Computed values

compound & space group & system & method & result \\
\hline
AsIn3Sb2 & I-4m2 & - & r2SCAN+D4 & ΔHf -0.3 eV/atom \\
Al2Co2Cu & R-3m & under biaxial strain of -3.6% in the (0001) plane, other dimensions fixed & PBEsol & electronic density of states near the Fermi level (within about 0.2 eV) 1.101 states/eV per atom; spin polarization P close to the Fermi level -46.42 %; largest on-site spin moment 0.844 μ_B \\